Within r²SCAN+rVV10, Ag2HgSnTe3S (Cm) is found to have a volumetric mass density of 6.42 g/cm³, an E_hull (compound itself excluded from the hull) of 44 meV per atom and a cohesive energy per atom of 2.79 eV/atom. The (100) face of YPd2In2 intermetallic (P21/m) was studied in r2SCAN meta-GGA (remark: perhaps lowered by a distortion), where its surface energy γ equals 1.09 J/m². Within r2SCAN meta-GGA, Cu2CdGeSe3S (Cm) is found to have a mean atomic volume of 22.2 Å3/atom. AlGeTe (R-3m) was studied in evGW0, where its theoretical Eg equals 1.49 eV. Within r²SCAN+rVV10, Cu2GaAlS4 (copper gallium aluminum sulfide) (I-4) is found to have a magnetic moment of 0.00 μB/atom. Within band alignment (HSE06, as a correction to r²SCAN+rVV10), the (110) face of Ho3CoO6 (holmium cobalt oxide) (Cmc21) (remark: 4f levels left out) is found to have a minimum band offset relative to silicon (HSE06) of 0.56 eV, a HSE06 hole barrier Φh from Si at the lowest-energy surface of 0.56 eV and a HSE06 conduction band offset at the most stable surface relative to Si of 1.58 eV. Ca2Pt4Al3 intermetallic (Cmce) was studied in r2SCAN meta-GGA, where its magnetic moment equals 0.00 μB/atom. LuZnFeO4 (lutetium zinc iron oxide) (P21/m) was studied in HSE06 hybrid DFT, where its mean atomic volume equals 12.2 Å3/atom. Within DFT (PBEsol), the (32-51) face of Ta6W intermetallic (R-3) is found to have a surface energy γ of 2.96 J/m². Rb2Mg2S3 (C2/m) was studied in r2SCAN meta-GGA, where its compression modulus equals 29 GPa. The (0001) face of V4W3Al intermetallic (R3m) was studied in r2SCAN meta-GGA (remark: on the V side of (0001), nearest to V), where its energy barrier for H2O dissociation from the molecularly adsorbed state (r²SCAN) equals 0.35 eV and its r²SCAN transition state energy for dissociative chemisorption of H2O equals -0.517 eV. Mg2SeS (R-3m) was studied in an optimally tuned hybrid with spin-orbit coupling, where its theoretical Eg equals 3.50 eV.